DFT results

DFT-HSE06 gives Ag2TiBr6 (C2) a theoretical band gap Eg of 1.93 eV.
DFT-r2SCAN predicts that tetragonal La2ThO4Cl2 (I4/mmm) has a theoretical band gap Eg of 4.51 eV.